formula; system; functional; remark; mean static dielectric constant at fixed strain; lowest principal low-frequency permittivity at constant strain, electronic plus ionic; intermediate principal static dielectric constant at constant strain; maximum principal value of the clamped static dielectric tensor (constant strain)
t-phase Hf₀.₅Zr₀.₅O₂ (P42/nmc) doped with 3.12% Ga (cation-site basis) and 1.56% F (anion-site basis); σ = 0, single SQS configuration, Zr₁₆Hf₁₅GaO₆₃F; DFT (LDA); "the same calculation in r2SCAN+rVV10 missed its lab check; functionals disagree widely"; 45.6; 19.5; 57.0; 60.4